| formula | space group | system | functional | remark | result |
|---|---|---|---|---|---|
| Al₃V₂ | No. 83 | - | DFT (PBEsol) | - | intrinsic resistivity at 300 K 39.3 μΩ cm |
| Zn₂Hg₃Te₅ | No. 119 | - | r²SCAN+D3(BJ) | - | formation energy -0.30 eV/atom |
| RbPBr₆ | No. 12 | under biaxial strain of +3% in the (001) plane, other dimensions fixed | DFT (PBEsol) | without LO-TO splitting | ω_max(Γ) 351 cm^-1 |
| TaNaLi₂S₄ | No. 111 | - | DFT-LDA | - | volume per atom 29.3 Å^3/atom |
| Mn₅Ge | No. 65 | - | WC | doubtful | density of states within about 0.2 eV of the Fermi energy 1.112 states/eV per atom; spin polarisation in the vicinity of the Fermi level 8.76 %; maximum site-projected spin moment 2.348 Bohr magnetons |
| Al₃BAs₃Sb | No. 156 | - | MACE-MPA-0 (machine-learned potential) | - | elastic tensor component C44 26.06 GPa; Hill-averaged Poisson ratio 0.323; empirically estimated Vickers hardness 4.433 GPa; longitudinal wave velocity of the polycrystalline aggregate 5.273 km/s; v_t (polycrystal) 2.697 km/s; Debye temperature (elastic) 318.4 K |
| Fe6InSi | P4/mmm | - | r2SCAN meta-GGA | doubtful: it relaxed to a cell whose proportions differ from the given one's by over 8% | formation energy -0.01 eV/atom |
| Ba2MgCdAu4Zn4 | C2/m | on the lattice of Ba2MgInAu4Zn4 | DFT (PBEsol) | - | density of states within about 0.4 eV of the Fermi energy 0.445 states/eV per atom |
| GaAl₅Cu₂La₂ | No. 38 | - | r2SCAN meta-GGA | - | bulk elastic modulus 87 GPa |
| SnCeMg | No. 139 | - | r2SCAN meta-GGA | - | theoretical VBM–CBM gap 0.00 eV |
| Bi₄SSe₃Te₂ | No. 160 | - | HSE06+D3(BJ) | - | effective mass of electrons 0.15 mₑ |
| In₄BSb₅ | No. 160 | - | r2SCAN meta-GGA | without LO-TO splitting | ω_max(Γ) 517 cm^-1 |